Simulation summary

Formula, Symmetry, System, Theory, Electron work function [eV]
ScAuGe, P63mc, "(0001) surface, ending in Au over Ge", r²SCAN, 4.92
(110) CeOs4B4 surface, "P4_2/n, tetragonal", terminated by Ce over B, r²SCAN, 1.96
(11-20) Ni4Al3Ge surface, "R3, rhombohedral", terminated by Al over NiAl, r²SCAN, 4.66
(100) BaPtSi3 surface, "I4mm, tetragonal", terminated by BaPtSi3 over BaPtSi3, r²SCAN, 3.55
(10-11) V4AlC2P surface, "P-6m2, hexagonal", terminated by P over V and C, r²SCAN, 4.72
Cu2HgGeTe3S, Cm, "(110) surface, ending in Te over Cu", r2SCAN+rVV10, 5.44
(101) BiIn3Te2 surface, "I4/mmm, tetragonal", terminated by half a layer of Bi over In, r2SCAN+rVV10, 4.39
(0001) Zr5NiSb3 surface, "P6_3/mcm, hexagonal", terminated by Zr (out of Zr2Ni) over Zr3Sb3, r²SCAN, 3.17
(001) SrPdGe2Si surface, "I4mm, tetragonal", terminated by half a layer of Sr over Pd, r²SCAN, 2.35
(101) MnPd5S surface, "P4/mmm, tetragonal", terminated by Pd over Pd and MnS, r²SCAN, 4.47
(100) τ-boride Nb2Co21B6 surface, -, terminated by Co5B4 over 4 Co, r²SCAN, 5.10
(111) Mn3AlC surface, "Pm-3m, cubic", terminated by half a layer of C over Mn3Al, r²SCAN, 4.71
(111) NdIrSi surface, "P2_13, cubic", terminated by 3 Nd over 3 Ir, r²SCAN, 2.74
(100) dicobalt boride surface, "Pnma, orthorhombic", terminated by Co over 2 B, r²SCAN, 4.13
(0001) shandite Ni3Sn2S2 surface, -, terminated by S over Ni3Sn, r²SCAN, 5.26
(010) HfZrO surface, "P2_1/c, monoclinic", terminated by half a layer of O over HfZr, r²SCAN, 3.90
(100) La4Pt2Bi surface, "Cmcm, orthorhombic", terminated by La4Pt2Bi over La4Pt2Bi, r²SCAN, 2.94
Co2TiSi, Fm-3m, "(111) surface, ending in Co over Si", r²SCAN, 3.80
Ba4Y2Cu6O13, Pmmm, "(010) surface, ending in Ba (out of Ba2YO2) over Cu3O5, Ba2YO2 and Cu3O4", r²SCAN, 2.24
Ce2Pt2Cd, P4/mbm, "(201) surface, ending in half a plane of Cd over Ce", r²SCAN, 2.93
Zr5Sn3, P63/mcm, "(0001) surface, ending in half a plane of Zr over Zr3Sn3", r²SCAN, 3.26
(101) SrMg2PtAu surface, "I4mm, tetragonal", terminated by Mg over Au, r²SCAN, 3.52
(001) Y3HfRh4 surface, "P4/mmm, tetragonal", terminated by Y over Rh, r²SCAN, 3.79
(111) NiZnSb surface, "F-43m, cubic", terminated by Sb over Ni, r²SCAN, 4.75
(010) Cu2GeSeS2 surface, "Imm2, orthorhombic", terminated by Cu over S, r²SCAN, 4.64
(001) CoBi3 surface, "P2_1/c, monoclinic", terminated by Bi over Bi and CoBi, r2SCAN+rVV10, 3.93
(001) La9AlSn2 surface, "P4/mmm, tetragonal", "terminated by 2 La over LaSn, 2 La and LaAl", r²SCAN, 3.34
(11-1) Li4(O2)3 surface, "Cc, monoclinic", terminated by O over LiO2, r²SCAN, 4.84
(110) Li7Ge2 surface, "Cmmm, orthorhombic", terminated by Li over Ge and Li, r²SCAN, 3.06
(110) NiPd4Al surface, "Cmmm, orthorhombic", terminated by half a layer of Pd over Pd and Al, r²SCAN, 4.57
Ta5S8, P63/mmc, "(0001) surface, ending in half a plane of Ta over 4 S", r²SCAN, 4.30
Sr2PtCuP2, P-6m2, "(0001) surface, ending in half a plane of Sr over PtP", r²SCAN, 1.97